Within PBEsol+D3, HgZnAu₄Ge₂S₈ (Pm) (remark: doubtful: it includes the strain energy of another functional's geometry) is found to have an energy of mixing ΔE_mix (reference states: Au₂HgGeS₄ and Au₂ZnGeS₄, both in space group Pmn21) of 4.321 meV/atom.